Crystal; Symmetry; Case; Method; Remark; Result
BiCuSCl2; Cmcm; -; HSE06 + spin-orbit coupling; -; "undoped electrical conductivity over relaxation time at 600 K 5.4e-05 ×10¹⁸ per Ω m s; undoped electrical conductivity over relaxation time at 900 K 0.0055 ×10¹⁸ per Ω m s"
BaS3; Aea2; -; r2SCAN+rVV10; -; isochoric specific heat capacity (298 K) 0.389 J/(g K)
Ba6ZrS8; Fm-3m; -; r2SCAN+rVV10; -; "average Ba vibrational frequency ωav 89 cm^-1; average Zr vibrational frequency ωav 148 cm^-1; average S vibrational frequency ωav 198 cm^-1"
BaCaTi2O6; Amm2; -; r2SCAN; signs depend on the cell's orientation; "piezoelectric charge constant (d15) -27.0 pC/N; piezoelectric charge constant (d24) -28.0 pC/N; piezoelectric charge constant (d31) 18.6 pC/N; piezoelectric charge constant (d32) 12.2 pC/N; piezoelectric charge constant (d33) -71.7 pC/N"
Cu2ZnSiTe3S; Cm; -; r2SCAN; -; static dielectric constant 12.1
Cu2ZnMnTe4; I-42m; for T = 300 K; r2SCAN+rVV10; "metallic, and in good metals electrons carry most of the heat; the lattice part leaves out scattering by electrons, so may be too high"; "lattice thermal conductivity (kL) 4.1 W/m-K; lattice thermal conductivity without isotope scattering 4.1 W/m-K; phonon thermal conductivity κph in grains of size 100 nm 2.4 W/m-K; phonon thermal diffusivity 2.7 mm²/s; isochoric volumetric heat capacity 1.49 MJ/(m³ K); Cv-weighted anharmonic phonon linewidth as % of frequency 1.7"
Ag4CdGe2S7; Cc; -; r2SCAN; -; "average Ag vibrational frequency ωav 66 cm^-1; average Cd vibrational frequency ωav 92 cm^-1; average Ge vibrational frequency ωav 202 cm^-1; average S vibrational frequency ωav 250 cm^-1"
CrMoS4; P-6m2; for T = 300 K; r2SCAN+rVV10; -; "lattice contribution to the thermal conductivity along a within one grain of size 100 nm 36 W/m-K; b-axis lattice thermal conductivity of a single 100 nm grain 36 W/m-K; κL ∥ c (within one 100 nm grain) 0.70 W/m-K"
Ca2ZrTiO6; P21/c; for T = 600 K; r2SCAN; -; "lattice thermal conductivity (κl) along [100] 2.6 W/m-K; lattice contribution to the b-axis thermal conductivity 2.6 W/m-K; κ_lat (c axis) 2.6 W/m-K"
Ba3Hf2TiO9; P-3m1; at 300 K; r2SCAN; -; "upper cut-off frequency enclosing 50% of the integrated spectral thermal conductivity κ(ω) for 100 nm grains 109 cm^-1; upper cut-off frequency enclosing 90% of the integrated spectral thermal conductivity κ(ω) for 100 nm grains 282 cm^-1"
CdZn2Te3; Cc; -; r2SCAN+rVV10; -; "vibrational free energy at 50 K 21 meV per atom; vibrational free energy at 100 K 14 meV per atom; vibrational free energy at 200 K -14 meV per atom; vibrational free energy at 298 K -53 meV per atom; vibrational free energy at 600 K -217 meV per atom; vibrational free energy at 1000 K -495 meV per atom"
Ca2AgSi3; Fmmm; -; HSE06 + spin-orbit coupling; -; "relaxation-time-normalized electrical conductivity of the undoped crystal parallel to the c axis at 300 K 75 ×10¹⁸ per Ω m s; relaxation-time-normalized electrical conductivity of the undoped crystal parallel to the c axis at 600 K 75 ×10¹⁸ per Ω m s; relaxation-time-normalized electrical conductivity of the undoped crystal parallel to the c axis at 900 K 76 ×10¹⁸ per Ω m s"